Computed values

## ordered NbAs₀.₂₅P₀.₇₅ (Pc), neutral antisite As on the P sublattice (site 1 of 3), 32-atom cell, from the pure elements
PET-OMAD-S (machine-learned potential) results
defect formation enthalpy ΔH_f: 0.8 eV

## ordered Hf₀.₅Zr₀.₅S₀.₇₅Se₁.₂₅ (P1), neutral Zr monovacancy (next to 4 S and 2 Se), 24-atom cell, from the pure elements
SevenNet-l3i5+D3(BJ) (machine-learned potential) results
remark: doubtful: the cell, or its vacuum, may be too small for this result
defect formation enthalpy ΔH_f: 6.8 eV

## K₂NaSbCl₆ (R3), neutral K monovacancy (site 1 of 2), 30-atom cell, from the pure elements
HSE results
defect formation enthalpy ΔH_f: 4.3 eV

## WInO₄ (Cmmm), neutral W monovacancy, 24-atom cell, from the pure elements
optB88-vdW results
remark: doubtful: it includes the strain energy of another functional's geometry
defect formation enthalpy ΔH_f: 6.5 eV

## Ag₅Se (P-62m), neutral Se monovacancy, 36-atom cell, Ag-rich
GGA-PBEsol results
remark: doubtful
defect formation enthalpy ΔH_f: 1.1 eV

## V₂Mn₃Ru₃ (R3m), neutral Mn monovacancy (next to 1 Mn, 7 Ru and 6 V), 32-atom cell, from the pure elements
GGA-PBEsol results
remark: doubtful
defect formation enthalpy ΔH_f: 1.5 eV

## Ga₅AlN₆ (Pmm2), neutral F at an interstitial site, 48-atom cell, from the pure elements
r²SCAN results
defect formation enthalpy ΔH_f: 1.0 eV

## Ti₂AlC (R-3m), neutral antisite Al on the Ti sublattice, 28-atom cell, from the pure elements
HSE results
remark: doubtful: it includes the strain energy of another functional's geometry
defect formation enthalpy ΔH_f: 1.9 eV